{"compound": "antiperovskite La3AlN", "system": "cell and coordinates from the r²SCAN meta-GGA", "method": "r2SCAN with spin–orbit coupling + Boltzmann transport with a constant mean free path", "remark": "the same calculation in r2SCAN missed its lab check; without dispersion, so weakly bound layers or chains may lie too far apart", "apparent carrier conc. n_Hall at 295 K (from magnitude of avg. R_H) [×10²² cm⁻³]": 3.37, "μ_Hall/ℓ (T = 295 K, MFP ℓ in nm) [cm²/(V s)]": 0.809}
{"compound": "EtNH2 adsorbed on fluorinated α-Al2O3(0001), with 15.3 bridging F per nm²", "system": "not dissociated, surface concentration 0.73E14 cm-2", "method": "RPBE-D3//r2SCAN+rVV10", "remark": "not checked against measurements", "electronic adsorption energy ΔE_ads, exothermic negative [eV]": -0.27}